{"formula": "Ba3KNi2O12Sb2", "sg": "R3m, no. 160", "xc": "r2SCAN", "energy of formation [eV per atom]": -1.96}
{"formula": "perovskite NaO3W", "case": "(310) surface plane", "xc": "r2SCAN", "surface energy [J/m²]": 1.24}
{"formula": "O6SnZr2", "sg": "P21/c, no. 14", "xc": "r2SCAN+rVV10", "energy above competing phases [meV/atom]": 45, "cohesive energy [eV/atom]": 6.75}
{"formula": "Ta3Pt4C", "sg": "P63/m", "xc": "r2SCAN", "density [g/cm³]": 18.53, "energy above competing phases [meV/atom]": 214, "cohesive energy [eV/atom]": 7.35, "states at Fermi level [per eV per atom]": 0.61}
{"formula": "Bi3CaLi3Sr2", "sg": "P63/mcm, no. 193", "xc": "HSE06", "calculated band gap [eV]": 1.01}
{"formula": "Al3HO5", "sg": "C2, no. 5", "xc": "r2SCAN", "energy of formation [eV per atom]": -2.91}
{"formula": "N6Nb4V", "sg": "P-6c2, no. 188", "case": "double counting: fixed, bands: pbesol, kelvin: 600", "xc": "PBEsol+DMFT at 600 K with a fixed double counting", "magnetic ions' share of the states at the poorer edge of the gap by DMFT, taken as 0 if there is no gap or a wide band sets it [%]": 0.00}
{"formula": "As3Fe2Ta", "sg": "Pmc21, no. 26", "xc": "r2SCAN+rVV10", "largest atomic moment [μB]": 2.47, "magnetisation [T]": 0.00, "size of the spin polarisation at Fermi level [%]": 0.00, "lead of parallel spins over the best other order [meV per magnetic atom]": -107.8}
{"formula": "BiNiO6Y2", "sg": "P1, no. 1", "xc": "r2SCAN+U+rVV10", "volume [Å³ per atom]": 12.6}
{"formula": "CsNa7S20", "sg": "Pm, no. 6", "xc": "HSE06", "calculated least direct gap [eV]": 2.80, "calculated band gap with spin-orbit coupling [eV]": 2.78, "density [g/cm³]": 2.18, "energy above competing phases [meV/atom]": 24}
{"formula": "FeKMgO8P2", "sg": "P21/c, no. 14", "xc": "r2SCAN+U", "net moment [μB per atom]": 0.00}
{"formula": "Fe4CuAl8", "sg": "I4/mmm", "case": "no spin", "xc": "r2SCAN", "calculated band gap [eV]": 0.00}
{"formula": "Ge2In2Te5", "sg": "P-31m, no. 162", "xc": "r2SCAN+rVV10", "energy of formation [eV per atom]": -0.23}
{"formula": "GeLiTe2", "sg": "P2/m, no. 10", "xc": "r2SCAN+rVV10", "volume [Å³ per atom]": 28.1}
{"formula": "K2O9Si3Sn", "sg": "R3, no. 146", "xc": "HSE06", "calculated band gap [eV]": 5.98}
{"formula": "BrI6Nb3Te", "sg": "P3m1, no. 156", "xc": "HSE06", "calculated band gap [eV]": 1.16}
{"formula": "Rb2HfW3O12", "sg": "R-3m", "case": "(10-11) surface", "xc": "r2SCAN+rVV10", "surface energy [J/m²]": 0.75}
{"formula": "Co5Mo6Si7", "sg": "Ama2, no. 40", "xc": "r2SCAN", "density [g/cm³]": 8.13, "energy above competing phases [meV/atom]": 26, "cohesive energy [eV/atom]": 5.41, "states at Fermi level [per eV per atom]": 0.44}
{"formula": "Al2BaO6Te", "sg": "P-1, no. 2", "xc": "r2SCAN", "density [g/cm³]": 4.20, "energy above competing phases [meV/atom]": 108, "cohesive energy [eV/atom]": 5.45}
{"formula": "B4Mo3O12Y", "sg": "R32, no. 155", "xc": "r2SCAN+U", "energy of formation [eV per atom]": -2.60}
{"formula": "CoF7NiSc", "sg": "Pna21, no. 33", "xc": "r2SCAN+U", "density [g/cm³]": 4.40, "energy above competing phases [meV/atom]": 24}
{"formula": "CoPt2Zn", "sg": "P4/mmm", "xc": "r2SCAN", "largest atomic moment [μB]": 2.24, "magnetisation [T]": 0.53, "size of the spin polarisation at Fermi level [%]": 44, "lead of parallel spins over the best other order [meV per magnetic atom]": 30}
{"formula": "In2SeS", "sg": "P3m1", "xc": "G0W0@r2SCAN (with r2SCAN's spin-orbit coupling added)", "calculated least direct gap by G0W0 with spin-orbit coupling [eV]": 2.20, "calculated excess of the least direct gap over the band gap by G0W0 with spin-orbit coupling [eV]": 0.80}
{"formula": "indium antimonide", "sg": "P42/mnm, no. 136", "xc": "r2SCAN+rVV10", "density [g/cm³]": 5.36, "energy above competing phases [meV/atom]": 79, "cohesive energy [eV/atom]": 2.84, "experimental value": "InSb (F-43m): cohesive energy 523 kJ/mol (298 K, enthalpy of atomization at 25 C); InSb (cubic, F-43m): density 5.78 g/cm³"}
{"formula": "Zn3Fe2In4Te12", "sg": "I-42m", "xc": "r2SCAN+rVV10", "energy of formation [eV per atom]": -0.35}
{"formula": "BInS3", "sg": "C2/c, no. 15", "xc": "r2SCAN+rVV10", "calculated least direct gap [eV]": 2.30}
{"formula": "Mg3MnN4Sc", "sg": "Cm, no. 8", "xc": "HSE06", "calculated least direct gap [eV]": 2.17, "density [g/cm³]": 3.39}
{"formula": "Be2CN2O", "sg": "P-4m2, no. 115", "xc": "r2SCAN", "density [g/cm³]": 2.45, "energy above competing phases [meV/atom]": 81, "cohesive energy [eV/atom]": 5.91}
{"formula": "Ag3Cs2F12Zr", "sg": "C2, no. 5", "xc": "HSE06", "calculated least direct gap [eV]": 2.73}
{"formula": "Cs3InMgSn3", "sg": "Pnma, no. 62", "case": "(011) surface plane", "xc": "r2SCAN", "remark": "may be polar", "surface energy [J/m²]": 0.25}
{"formula": "CaHf2N4Zn", "sg": "R3m, no. 160", "xc": "r2SCAN", "calculated least direct gap [eV]": 1.97}
{"formula": "BiHfInSe", "sg": "Cm, no. 8", "xc": "r2SCAN+rVV10", "volume [Å³ per atom]": 24.9}